amorphous SiO₂ with 4.1 OH/nm², reaction O-H* + MoO2Cl2 → O-MoO2Cl* + HCl at a full inhibitor layer of acetylacetone (enol) (bound by Hacac → C5H7O2* + H*; 0.7 per nm²), 1.45 nm² supercell by r²SCAN+rVV10 (remark: one patch of a glass that a learned potential made; the slab has a lower form) -> d(H–Cl) of the reacting pair at the TS 1.44 Å, min of the two reacting Mo-O distances at the TS 1.99 Å, d_long(Mo-O) of the reacting pairs at the TS 2.41 Å, d(O–H) of the reacting pair at the TS 1.35 Å, d(Mo–Cl) of the reacting pair at the TS 2.96 Å